Simulation summary

According to GGA-PBE, zinc-blende boron nitride has an electron effective mass m* of 0.39 m_e. According to GGA-PBE, the tin rhenium selenide SnReSe₄ in P2/m has a DOS near EF (about ±0.2 eV) of 0.579 states/eV per atom, a spin polarization near the Fermi level of 24.10 % and a maximum local spin moment of 1.000 μ_B. At the PET-OMat-S (machine-learned potential) level, Ag₂Li₂Ta₃NbO₁₂ in R3 (ε_biax = +1.6% in the (0001) plane) shows a cell volume per atom of 12.2 Å³ per atom. At the GGA-PBE level, Na2VAlO4 in C2/m (spins alternating (010) planes) shows a maximum local spin moment of 1.488 μ_B and a relative energy vs. FM start of 4.37 meV per V atom. At the PET-MAD-S 1.6 (machine-learned potential) level, Sn₂N₂S in P6₃/mmc shows a cell volume per atom of 14.9 Å³ per atom. According to PBE+D3(BJ), K3Cl2Br in P-3m1 has an electron effective mass m* of 0.38 m_e. At the DFT-LDA level, WMoSe₂Te₂ in P3m1 (ε_biax = +1.5% in the (0001) plane) shows an electron effective mass m* of 0.50 m_e. At the PET-MAD-S 1.6 (machine-learned potential) level, the titanium tantalum niobium nitride TiTaNb₂N₄ in P3m1 shows a ΔHf of -1.49 eV/atom.